Simulation summary

When HfAsTe (Immm) is calculated with r2SCAN+D4, the ΔHf is -0.92 eV/atom.
When As₂Cu₄K (R3̄m) (wavelength: 633, thickness: 10) is calculated with r2SCAN+rVV10, for the best-conducting or the mean polarisation, the lowest plasmon energy for the most conductive or the average polarisation is 1.47 eV.